DFT results

r²SCAN+rVV10 predicts that orthorhombic NiSi(011) covered by monoclinic HfO₂(101̄) (remark: an idealized interface; this method failed its lab check) has a relaxed-ion A/C of the interface of 0.0 m²/F and an interface contribution to EOT (relaxed ions) of 0.0 angstrom.